LDA on PBEsol geometries predicts that randomly distributed Ni_Al substitutional defects in Al3Sc [Pm-3m, #221] (12.0 defects per 100 lattice sites, i.e. 16% of the Al sublattice) has a g(E_F), electronic density of states per atom at the Fermi level of 0.47 states/(eV atom).
r²SCAN gives an unsupported (100) film with a thickness of 1.47 nm, made of Cu3Al [Pmmn, #59] (setting with b longer than a, 7-atomic-layer film) a g(E_F), electronic density of states per atom at the Fermi level of 0.331 states/(eV atom).
r²SCAN on PBEsol geometries predicts that randomly distributed Mn_Mo substitutional defects in Mo [Im-3m, #229] (defect-to-lattice-site ratio 3.0:100, initial spin moments aligned parallel) (remark: this functional tends to overestimate metals' moments) has a g(E_F), electronic density of states per atom at the Fermi level of 0.53 states/(eV atom).
r²SCAN on PBEsol geometries gives a random distribution of V on the W sublattice of W [Im-3m, #229] (25.0 defects per 100 lattice sites) a g(E_F), electronic density of states per atom at the Fermi level of 0.37 states/(eV atom).
r²SCAN on rescaled PBEsol geometries predicts that a freestanding NW (wire axis ∥ [110], D = 0.87 nm) of Ni [Fm-3m, #225] (14 atoms in one repeat length) has a g(E_F), electronic density of states per atom at the Fermi level of 0.963 states/(eV atom).
r²SCAN gives a freestanding NW (wire axis ∥ [100], D = 1.34 nm) of Ru2Al3 [I4/mmm, #139] (32 atoms per unit cell, composition Al19Ru13) (remark: magnetic here, unlike the bulk, perhaps spuriously; its moments gain little, and may vanish with more k-points; another spin state competes) a g(E_F), electronic density of states per atom at the Fermi level of 0.363 states/(eV atom).
GGA-PBEsol predicts that randomly distributed Nb_Ta substitutional defects in Ta [Im-3m, #229] (6.0 defects per 100 lattice sites) has a g(E_F), electronic density of states per atom at the Fermi level of 1.2 states/(eV atom).
PBEsol on rescaled r²SCAN geometries gives a free-standing 0.49 nm diameter [2-1-10] nanowire of Pd2Al3 [P-3m1] (5 atoms per repeat, as Al3Pd2) (remark: partly reconstructed from the ideal cut) a g(E_F), electronic density of states per atom at the Fermi level of 0.354 states/(eV atom).
RPBE on rescaled r²SCAN geometries predicts that an unsupported (101) film with a thickness of 0.83 nm, made of IrSi [Pnma, #62] (12-atomic-layer slab, Ir-terminated on both sides, unrelaxed spacing of 0.21 Å to the subsurface Si layer) (remark: functionals differ widely on its moments) has a g(E_F), electronic density of states per atom at the Fermi level of 0.529 states/(eV atom).
r²SCAN predicts that an unsupported (11-20) film with a thickness of 0.82 nm, made of Cu2Al3 [P-3m1, #164] (4-atomic-layer-thick film) has a g(E_F), electronic density of states per atom at the Fermi level of 0.254 states/(eV atom).
GGA-PBEsol predicts that randomly distributed Ru_W substitutional defects in WC [P-6m2, #187] (11.8 defects per 100 lattice sites, i.e. 24% of the W sublattice) has a g(E_F), electronic density of states per atom at the Fermi level of 0.27 states/(eV atom).
RPBE on rescaled r²SCAN geometries gives an unsupported (100) film with a thickness of 3.07 nm, made of CoSi [P213, #198] (56-atomic-layer slab, Co/Si termination on both sides, each cut 1.32 Å above the adjacent Co/Si layer) (remark: functionals differ widely on its moments) a g(E_F), electronic density of states per atom at the Fermi level of 0.297 states/(eV atom).
PBEsol + non-self-consistent spin-orbit coupling on rescaled r²SCAN geometries predicts that a freestanding NW (wire axis ∥ [100], D = 0.74 nm) of TaN [Fm-3m, #225] (18 atoms per unit cell, composition Ta9N9) has a g(E_F), electronic density of states per atom at the Fermi level of 0.232 states/(eV atom).
GGA-PBEsol gives randomly distributed Hf_Al substitutional defects in NiAl [Pm-3m, #221] (2.8 defects per 100 lattice sites, i.e. 6% of the Al sublattice) a g(E_F), electronic density of states per atom at the Fermi level of 0.38 states/(eV atom).
PBEsol on rescaled r²SCAN geometries predicts that a free-standing 2.32 nm thick (0001) film of VSi2 [P6222] (11 atomic layers) has a g(E_F), electronic density of states per atom at the Fermi level of 0.680 states/(eV atom).
r²SCAN gives a freestanding NW (wire axis ∥ [001], D = 0.84 nm) of ZrSi2 [Cmcm, #63] (12 atoms per unit cell, composition Zr4Si8) (remark: magnetic here, unlike the bulk, perhaps spuriously; another spin state competes) a g(E_F), electronic density of states per atom at the Fermi level of 0.366 states/(eV atom).
PBEsol on rescaled r²SCAN geometries gives an unsupported (100) film with a thickness of 0.64 nm, made of W2N [I41/amd, #141] (3-atomic-layer-thick film) a g(E_F), electronic density of states per atom at the Fermi level of 0.612 states/(eV atom).
RPBE on rescaled r²SCAN geometries gives an unsupported (100) film with a thickness of 1.18 nm, made of ScAl [Pm-3m, #221] (7-layer slab, Al-terminated on both sides) a g(E_F), electronic density of states per atom at the Fermi level of 0.356 states/(eV atom).
GGA-PBEsol predicts that randomly placed Co atoms on Al sites in Al [Fm-3m] (2.9 per 100 lattice sites, begun with parallel moments) has a g(E_F), electronic density of states per atom at the Fermi level of 0.40 states/(eV atom).
r²SCAN predicts that a freestanding NW (wire axis ∥ [2-1-10], D = 1.15 nm) of Ni2Al3 [P-3m1, #164] (31 atoms per unit cell, composition Al19Ni12) has a g(E_F), electronic density of states per atom at the Fermi level of 0.233 states/(eV atom).
PBEsol + non-self-consistent spin-orbit coupling on rescaled r²SCAN geometries predicts that a free-standing 3.04 nm thick (111) film of ZrN [Fm-3m] (23 atomic layers, both faces Zr-terminated) (remark: functionals differ widely on its moments; run without spin, though it may be magnetic) has a g(E_F), electronic density of states per atom at the Fermi level of 0.468 states/(eV atom).
PBEsol on rescaled r²SCAN geometries gives an unsupported (100) film with a thickness of 0.8 nm, made of CuAl2 [I4/mcm, #140] (8-layer slab, Al-terminated on both sides, outermost Al–Al interlayer spacing 1.09 Å before relaxation, ordered Cl adlayer on the top surface at 3.5 atoms/nm²) a Fermi-level DOS normalized per conductor atom of 0.346 states/(eV atom).
GGA-PBEsol gives a-Ti36Al54O10 (generated by melt quenching) (remark: a learned potential made the glass) a total DOS per atom at the Fermi energy of 0.62 states/(eV atom).
PBEsol + non-self-consistent spin-orbit coupling on rescaled r²SCAN geometries gives a freestanding NW (wire axis ∥ [100], D = 0.83 nm) of AuAl2 [Fm-3m, #225] (18 atoms per unit cell, composition Al12Au6) a g(E_F), electronic density of states per atom at the Fermi level of 0.374 states/(eV atom).